Crystal	Symmetry	Case	Functional	Result
orthorhombic EuMnSbF	Pmmn, no. 59	at 4.5 GPa	GGA-PBEsol	net moment 0.00 μB/atom
triclinic CuAl7	P-1, no. 2	-	r²SCAN	density 3.417 g/cm³; mean distance to the nearest neighbour 2.739 Å; lattice constant a 4.807 Å; lattice constant b 4.872 Å; lattice constant c 5.564 Å; mean distance from the Cu site to its 12 nearest neighbours 2.773 Å
orthorhombic MnCoNi4	Pmmm, no. 47	-	AM05	net moment 1.17 μB/atom
monoclinic Li4AgAu3Te4	C2/m, no. 12	-	RS-DDH	calculated band gap 1.51 eV
tetragonal TiRhNi2	P4/mmm, no. 123	-	PBEsol+DMFT	largest lasting moment of a d shell in the paramagnet 0.161 μB; largest instantaneous moment of a d shell 1.588 μB; mass enhancement of the quasiparticles 1.531
tetragonal HfAl2Si	I-4m2, no. 119	-	TPSS	energy of formation -0.40 eV/atom
ZrPd2O6	P-31m	+1% uniaxial strain along [1-100], other dimensions held	r²SCAN	energy relative to the unstrained cell 1.241 meV/atom; uniaxial stress, positive in tension 3.497 GPa
TiW3	P2/m	-	GGA-PBEsol	density of states within about 0.2 eV of the Fermi level 0.899 states/eV per atom; mean Fermi velocity 4.101 10⁵ m/s; Drude plasma energy (mean over directions) 6.494 eV; resistivity times mean free path, ρλ (mean over directions) 7.103 10⁻¹⁶ Ω m²
Rh2In3	P-3m1	-	DFT-LDA	energy of formation -0.38 eV/atom
monoclinic ZrPt2Se5Te	Cm, no. 8	-	r2SCAN+D3(BJ)	energy of formation -0.71 eV/atom
tetragonal InSn	P4/mmm, no. 123	at 2 GPa	GGA-PBEsol	density of states within about 0.2 eV of the Fermi level 0.489 states/eV per atom; mean Fermi velocity 11.93 10⁵ m/s
MoSiC2	Pmn21	-	HSE	density of states within about 0.2 eV of the Fermi level 0.481 states/eV per atom